Simulation summary

- Zr2FeSi2 [C2/m], -1.5% uniaxial strain along [001]: PET-OMat-S (machine-learned potential) energy relative to the unstrained structure 2.419 meV atom⁻¹, uniaxial tensile stress (negative in compression) -3.251 GPa